c-silicon, substitutional S impurity adjacent to a substitutional Sn impurity, charge +2, atom: S with 3 Si at 2.38 to 2.39 Å and 1 Sn at 2.69 Å, part of the defect by r2SCAN ΔSCF (remark: such values missed their lab check, which had only other elements; one k-point can split like atoms by about 0.3 eV) → initial-state term of ΔEB(S 2p) (reference: S on the Si site, defect charge 0) 1.07 eV
diamond-cubic germanium (No. 227), substitutional S impurity adjacent to an O interstitial defect, at the measured lattice, charge +2, atom: S with 4 Ge at 2.40 to 2.57 Å and 1 O at 2.81 Å, part of the defect by r2SCAN ΔSCF (remark: such values missed their lab check, which had only other elements; one k-point can split like atoms by about 0.3 eV) → initial-state term of ΔEB(S 2p) (reference: S on the Ge site, defect charge 0) 1.17 eV